PBEsol + non-self-consistent spin-orbit coupling on rescaled r2SCAN geometries gives an unsupported (111) film with a thickness of 0.73 nm, made of W in Im-3m (number of atomic layers: 8, T: 300 K, transport axis: [1-21]) (remark: not checked against measurements; functionals differ widely on its moments) a G_ball/W (ΔE_F = -0.2 eV) of 4.01 G₀/nm, a G_ball/W (ΔE_F = -0.1 eV) of 4.11 G₀/nm, a G_ball/W (ΔE_F = +0.1 eV) of 5.49 G₀/nm and a G_ball/W (ΔE_F = +0.2 eV) of 4.17 G₀/nm.
r2SCAN-D4//ωB97X-D3(BJ) predicts that the vapor-phase elimination of atomic O from HCHO to give CH2 (remark: not checked against measurements) has a bond dissociation energy at 0 K of 7.39 eV.